Calculated properties

r2SCAN+rVV10 on rescaled r2SCAN geometries predicts that chlorine in an interstitial position in ZrB2 (P6/mmm, hexagonal) (preferred site, Cl with 2 B nearest neighbors, HCl as Cl source and H2 as by-product) (remark: not checked against measurements) has a solution energy (without zero-point energy) of 11.86 eV and a solution energy (with zero-point energy from r2SCAN) of 11.91 eV. RPBE on rescaled r2SCAN geometries gives one F atom captured by the Zr monovacancy in ZrC (Fm-3m, cubic) (F in a Zr vacancy surrounded by 5 Zr and 2 C, C host atoms displaced from ideal sites, vacancy creation included, F supplied from F2 gas, removed Zr to pure Zr) (remark: not checked against measurements) a solution energy (without zero-point energy) of 2.51 eV and a solution energy (with zero-point energy from r2SCAN) of 2.53 eV. PBEsol on r2SCAN geometries gives a cobalt-for-molybdenum substitution in Mo3Al (Pm-3n, cubic) (remark: not checked against measurements) a solution energy (against bulk Co and bulk Mo) of 1.05 eV. PBEsol on rescaled r2SCAN geometries gives O trapped at a vacancy of Si in TaSi2 (P6222) (O next to 1 Si, including the vacancy's formation, O taken from O2 gas, removed Si referred to the pure element) (remark: not checked against measurements) a solution energy (without zero-point energy) of 0.49 eV and a solution energy (with zero-point energy from r2SCAN) of 0.52 eV. optB86b-vdW on r2SCAN geometries gives La on Ru's site in Ru2Al3 (I4/mmm) (remark: not checked against measurements) a solution energy (against bulk La and bulk Ru) of 4.17 eV. RPBE on r2SCAN geometries predicts that amorphous Mo2C with one added Sb atom (relaxed from the largest voids, site-averaged) (remark: not checked against measurements; a learned potential made the glass) has a solution energy (against bulk Sb) of 1.74 eV. optB86b-vdW on r2SCAN geometries gives a bismuth-for-nitrogen substitution in W2N (I41/amd, tetragonal) (remark: not checked against measurements; the host's order may not be its lowest) a solution energy (against bulk Bi and N2) of 11.88 eV. PBEsol on r2SCAN geometries gives a palladium-for-zirconium substitution in ZrSi2 (Cmcm, orthorhombic) (rich limits from the elemental reference phases or the onset of spontaneous vacancy formation, neglecting secondary compound phases) (remark: not checked against measurements) a solution energy (Zr-rich, Pd from bulk Pd) of 2.65 eV and a solution energy (Si-rich, Pd from bulk Pd) of 0.37 eV. PBEsol on r2SCAN geometries gives a silver-for-silicon substitution in TiSi2 (Cmcm, orthorhombic) (most favorable crystallographically distinct site, rich conditions limited only by the pure elements or spontaneous vacancies, no other intermetallics or compounds included) (remark: not checked against measurements) a solution energy (Ti-rich, Ag from bulk Ag) of -0.11 eV and a solution energy (Si-rich, Ag from bulk Ag) of 0.90 eV. DD-PBE0 on r2SCAN geometries gives amorphous MgAl2O4 with one added Ru atom (q = 0, ensemble mean over amorphous models, lowest-energy site in each) (remark: not checked against measurements; a learned potential made the glass) a solution energy (against a free Ru atom) of -1.18 eV. optB86b-vdW on r2SCAN geometries predicts that osmium on a lattice site in Ag (Fm-3m, cubic) (remark: not checked against measurements) has a solution energy (against bulk Os) of 2.78 eV. r2SCAN+rVV10 on rescaled r2SCAN geometries gives one S atom captured by the Ni monovacancy in Ni2Al3 (P-3m1, trigonal) (S adjacent to 7 Al, relative to the defect-free crystal and gas-phase S2, pure Ni as reservoir for the removed Ni) (remark: not checked against measurements) a solution energy (without zero-point energy) of 1.29 eV and a solution energy (with zero-point energy from r2SCAN) of 1.32 eV.